First-principles data

AgIn(HPO$_{4}$)$_{2}$ (P2$_{1}$/c) | r²SCAN | average QTAIM charge of Ag 0.75 e | average QTAIM charge of In 2.14 e | average QTAIM charge of H 0.66 e | average QTAIM charge of P 3.89 e | average QTAIM charge of O -1.50 e
BaGa$_{2}$Sn$_{2}$ (I4/mmm) | r²SCAN | average QTAIM charge of Ba 1.30 e | average QTAIM charge of Ga -0.27 e | average QTAIM charge of Sn -0.38 e